DFT results

According to DFT-r2SCAN, an In atom (bonded to 6 O; 3.75 Å from the defect) at an O vacancy holding one H (charge +1; as H on metal; the missing O was bonded to 1 In and 2 Zn; nearest metals Zn at 1.5 Å, Zn at 1.6 Å, In at 2.5 Å, Ga at 2.9 Å and Zn at 3.4 Å) in amorphous InGaZnO4 of low density (5.53 g/cm³) (remark: such values missed their lab check, which had only other elements; a learned potential made the glass) has a ¹¹⁵In quadrupolar coupling constant C_Q of -171 MHz and an EFG tensor asymmetry of 0.34.